DFT results

- VMnFe4Si2 in R-3m, (01-15) surface: r2SCAN meta-GGA vacuum work function 4.15 eV
- WFeB in Pnma, (103) surface: r2SCAN meta-GGA vacuum work function 4.54 eV
- YZr$_4$N$_4$ (31$\bar{2}$) in C2/m, #12: r2SCAN+rVV10 vacuum work function 2.67 eV
- AuY₅Te₄(110) slab in I4/m: r2SCAN meta-GGA vacuum work function 3.24 eV
- La$_2$Ni$_9$Al (100) in Cmmm, #65: r2SCAN meta-GGA vacuum work function 3.64 eV
- HfFeAl (011) in Cmcm, #63: r2SCAN meta-GGA vacuum work function 3.82 eV
- Ta$_2$V$_3$Os (10$\bar{1}$1) in P6$_3$/mmc, #194: r2SCAN meta-GGA vacuum work function 3.91 eV
- RuSn (100) in Pm$\bar{3}$m, #221: r2SCAN meta-GGA vacuum work function 4.30 eV
- Nd2SiS in I41/amd, (100) surface: r2SCAN+rVV10 vacuum work function 3.62 eV
- Pr$_3$CoC$_4$ (31$\bar{1}$) in C2/m, #12, nonmagnetic calculation: r2SCAN meta-GGA vacuum work function 2.61 eV
- HfTa3C4 in Cmmm, (201) surface: r2SCAN meta-GGA vacuum work function 3.38 eV
- Sc$_3$Sn (10$\bar{1}$3) in P6$_3$/mmc, #194: r2SCAN meta-GGA vacuum work function 3.42 eV
- Ca3Au4Ga4 in Immm, (011) surface: r2SCAN meta-GGA vacuum work function 3.18 eV
- Hf$_2$Ti$_3$Ga$_4$ (100) in P2$_1$/c, #14: r2SCAN meta-GGA vacuum work function 4.93 eV
- Fe$_3$Ge$_2$ (02$\bar{2}$1) in R$\bar{3}$m, #166: r2SCAN meta-GGA vacuum work function 4.62 eV
- Rh$_2$AuSn$_4$ (0001) in R$\bar{3}$m, #166: r2SCAN meta-GGA vacuum work function 4.10 eV
- Rh2HfIn in I4/mmm, (213) surface: r2SCAN meta-GGA vacuum work function 4.25 eV
- GdZn (211) in Pm$\bar{3}$m, #221: r2SCAN meta-GGA vacuum work function 3.20 eV
- Sc$_2$SiSe (100) in I4$_1$/amd, #141: r2SCAN+rVV10 vacuum work function 4.18 eV
- Nd$_2$CuSn$_6$ (131) in Cmmm, #65: r2SCAN meta-GGA vacuum work function 3.92 eV
- HfMnAs (101) in Pnma, #62: r2SCAN+rVV10 vacuum work function 3.91 eV
- V$_6$CoPd (321) in Pm$\bar{3}$, #200: r2SCAN meta-GGA vacuum work function 4.03 eV
- Cu$_3$HfTe$_4$ (100) in P$\bar{4}$3m, #215: r2SCAN meta-GGA vacuum work function 4.95 eV
- WCr$_2$ (103) in I4/mmm, #139: r2SCAN meta-GGA vacuum work function 4.92 eV
- CaIrCu (101) in Imma, #74: r2SCAN meta-GGA vacuum work function 2.69 eV
- TaNiGe (101) in Pnma, #62, nonmagnetic calculation: r2SCAN meta-GGA vacuum work function 4.70 eV
- CaPd$_2$Au$_3$ (30$\bar{3}$1) in P6/mmm, #191: r2SCAN meta-GGA vacuum work function 4.36 eV
- Sc$_2$PdAl (102) in P4/mmm, #123: r2SCAN meta-GGA vacuum work function 3.77 eV
- ZnTi3N2 in P63/mmc, (10-12) surface: r2SCAN meta-GGA vacuum work function 3.42 eV
- PrEuRuH$_6$ (110) in F$\bar{4}$3m, #216: r2SCAN meta-GGA vacuum work function 2.89 eV
- Ir$_2$Si (010) in Pnma, #62: GGA-PBEsol vacuum work function 5.20 eV
- Ti$_4$CoN$_2$ (102) in C2/m, #12: r2SCAN+rVV10 vacuum work function 3.58 eV